B19 WIr, biaxial ε_∥ = +1.6%, (001) plane
functional: r²SCAN+SOC
theoretical bandgap energy: 0.0 eV

In2AlAsSb2 (space group I-4m2, No. 119), (001) in-plane biaxial strain of +4.5%, no out-of-plane cell relaxation
functional: TASK
theoretical bandgap energy: 0.4 eV

monoclinic Y2O3, uniaxially strained by +2.25% along [100]
functional: PBEsol
frequency of the lowest Γ-point optical mode (negative values denote imaginary frequencies): 91.45 1/cm

Ti2ZrVGe2 (space group P-4m2), -1.5% biaxial strain in the (001) plane
functional: r2SCAN
mean density of states in a window of roughly ±0.2 eV centred on E_F: 0.824 states/eV per atom

Y3SbTe2 (space group Immm, No. 71)
functional: MACE-MPA-0 (machine-learned potential)
G_Hill: 26.85 GPa
VRH-averaged elastic modulus E: 69.63 GPa
ν_VRH: 0.297
polycrystalline longitudinal elastic wave velocity v_l: 3.934 km s⁻¹
transverse acoustic velocity v_T in polycrystalline form: 2.115 km s⁻¹
elastic-constant Debye temperature T_D: 227.1 K

Mo2STe3 (space group P-3m1, No. 164), biaxial ε_∥ = -1%, (0001) plane
functional: PBEsol+DMFT
max. long-lived d moment (PM state): 0.076 μB
highest instantaneous on-site magnetic moment of the d electrons: 1.776 μB

ZnHgSeTe (space group P3m1, No. 156), (001) in-plane biaxial strain of +3%, no out-of-plane cell relaxation
functional: PBEsol
remark: without LO-TO splitting
top zone-centre optical mode: 202 1/cm

Sc3In3Ga2N8 (space group P2/m, No. 10), biaxial ε_∥ = -2.4%, (010) plane
functional: r2SCAN
theoretical lowest direct bandgap: 2.052 eV

NaCdIrH6 (space group F-43m, No. 216), pressure: 5 GPa
functional: HSE06
frequency of the lowest Γ-point optical mode (negative values denote imaginary frequencies): 89.69 1/cm

W2CrSi2C5 (space group P3m1, No. 156), lattice fixed to that of W2HfSi2C5
functional: SevenNet-l3i5 (machine-learned potential)
remark: without LO-TO splitting
top zone-centre optical mode: 896 1/cm

rock-salt BaO (space group Fm-3m, No. 225), pressure: 0.5 GPa
functional: TASK
theoretical lowest direct bandgap: 3.315 eV
experiment: BaO (NaCl type, Fm-3m) at ambient pressure: smallest direct gap 3.98 eV (single crystal, 2 K, direct gap at X point)

InGa5Bi6 (space group P3m1, No. 156), biaxial ε_∥ = -3%, (0001) plane
functional: PET-OMAD-S (machine-learned potential)
strain energy E_s: 13.85 meV atom⁻¹
⟨σ_∥⟩ (tension positive): -2.355 GPa